First-principles data

[r2SCAN+rVV10] MeOH adsorbed on fluorinated bixbyite Y2O3(111), with 3.1 bridging F per nm², 0.52 intact molecules per nm² (remark: not checked against measurements): adsorption energy (negative if bound) = -1.18 eV
[HSE06-D3//r2SCAN+rVV10] benzene adsorbed on dried amorphous SiO2, with strained, exposed Si and 1.4 free OH per nm², 0.69 intact molecules per nm² (remark: the same calculation in r2SCAN+rVV10 missed its lab check; one small patch, and a learned potential made the glass; the surface is metastable, as it has a lower form): adsorption energy (negative if bound) = -0.78 eV